Computed values

According to r2SCAN+D3(BJ), a 2D sheet of monoclinic PtSnS2Se2 (P2/m, No. 10) (1-layer slab) has a formation energy of -0.43 eV per atom.
At the DFT-PBEsol level, cubic AlCdAgSc (F-43m, No. 216) shows a formation energy of -0.25 eV per atom.
At the DFT-PBE level, monoclinic ordered Ge1.25Si0.75C (Pm, No. 6) shows a formation energy of 0.45 eV per atom.
According to RPBE, Al2TaNbO8 (Cm) (remark: doubtful: it includes the strain energy of another functional's geometry) has a formation energy of -2.68 eV per atom.
According to DFT-PBE, trigonal Co2Pd (P-3m1, No. 164) has a formation energy of 0.08 eV per atom.
According to PET-OMAD-S (machine-learned potential), hexagonal AgLi3 (P6_3/mmc, No. 194) has a formation energy of -0.12 eV per atom.
At the DFT (LDA) level, hexagonal AlNiZr (P-62m, No. 189) (remark: doubtful: it includes the strain energy of another functional's geometry) shows a formation energy of -0.69 eV per atom.
According to vdW-DF, monoclinic AlGa2In2PAs4 (Cm, No. 8) (remark: doubtful: it includes the strain energy of another functional's geometry) has a formation energy of -0.33 eV per atom.
According to DFT-r2SCAN, tetragonal KRb2AsCl5F (I4mm, No. 107) has a formation energy of -1.83 eV per atom.
According to DFT-r2SCAN, In4GaP2As3 (Imm2) (remark: doubtful: it includes the strain energy of another functional's geometry) has a formation energy of -0.38 eV per atom.
According to DFT-PBE, cubic LiPd3 (Pm-3m, No. 221) has a formation energy of -0.27 eV per atom.
According to DFT-PBE, hexagonal Mn3Cd2O8 (P6_3mc, No. 186) has a formation energy of -1.49 eV per atom.
According to RPBE, rhombohedral ordered Ga0.5Al0.5P (R3m, No. 160) has a formation energy of -0.53 eV per atom.
At the DFT-PBE level, cubic ordered AlAs0.25P0.75 (Pm-3m, No. 221) shows a formation energy of -0.30 eV per atom.
At the DFT (LDA) level, half-Heusler SnAuSc (F-43m, No. 216) (remark: doubtful: it includes the strain energy of another functional's geometry) shows a formation energy of -0.87 eV per atom.
At the MACE-MPA-0+D3(BJ) (machine-learned potential) level, monoclinic Sn2Zn2As3P (C2, No. 5) shows a formation energy of -0.16 eV per atom.
According to DFT-PBEsol, tetragonal VCu2LiS4 (P-42m, No. 111) has a formation energy of -0.78 eV per atom.
At the DFT-PBEsol level, triclinic Mo2WCrO12 (P1, No. 1) shows a formation energy of -1.94 eV per atom.
At the PET-OMat-S (machine-learned potential) level, NiSi (Pmmn) shows a formation energy of -0.45 eV per atom. As measured, NiSi (Pnma) has a formation enthalpy of -89.6 kJ/mol (298 K).
According to vdW-DF, rhombohedral Ga2Cr3Nb3 (R32, No. 155) (remark: doubtful: it includes the strain energy of another functional's geometry) has a formation energy of 0.09 eV per atom.
According to DFT-PBEsol, W2MoSi3Ge3 (C2) (remark: doubtful: it includes the strain energy of another functional's geometry) has a formation energy of -0.21 eV per atom.
At the PET-MAD-S 1.6 (machine-learned potential) level, a 2D sheet of ReMoSe3S shows a formation energy of -0.51 eV per atom.
According to DFT-PBE, InB2Sb3 (Imm2) has a formation energy of 0.38 eV per atom.
According to r2SCAN+D3(BJ), a sheet of InGaSe2 (R3m) (1 layer) (remark: doubtful: it includes the strain energy of another functional's geometry) has a formation energy of -0.59 eV per atom.
According to PET-MAD-S 1.6 (machine-learned potential), Sn2SSe2Te (Pm) (remark: doubtful: it includes the strain energy of another functional's geometry) has a formation energy of -0.34 eV per atom.
According to DFT (LDA), a 2D sheet of 1T-TiSe2 (P-3m1, No. 164) (1-layer slab) (remark: doubtful: it includes the strain energy of another functional's geometry) has a formation energy of -1.11 eV per atom.
According to DFT-PBE, a 2D sheet of ordered Mo0.25W0.75S2 has a formation energy of -0.86 eV per atom.
At the rev-vdW-DF2 level, a 2D sheet of 3R-MoTe2 (1-layer slab) shows a formation energy of -0.14 eV per atom.
According to PET-OMat-S (machine-learned potential), monoclinic Zr5HfN6 (C2/m, No. 12) has a formation energy of -1.82 eV per atom.
According to DFT-PBEsol, hexagonal Ti3S4 (P6_3/m, No. 176) has a formation energy of -1.61 eV per atom.
At the rSCAN level, orthorhombic Rb2Se3 (Cmc2_1, No. 36) (remark: doubtful: it includes the strain energy of another functional's geometry) shows a formation energy of -0.92 eV per atom.
According to DFT-PBEsol, AlIn3 (Pm-3m) has a formation energy of 0.11 eV per atom.